At the r2SCAN+rVV10 level, a surface Ru atom (bonded to 9 Ru, and to Cl of the adsorbate; 1.2 Å below the adsorbate-free surface's top heavy atom; one of 2 alike) beside intact adsorbed WCl5 on Ru(0001)-(2×2) with 0.25 ML of O in hcp sites (surface concentration Γ = 0.99 nm⁻²) shows a minimum bond distance r_min(Ru–Ru) of 2.59 Å, a longest Ru–Ru bond of 2.73 Å and a substrate–adsorbate bond distance d(Ru–Cl) of 2.46 Å.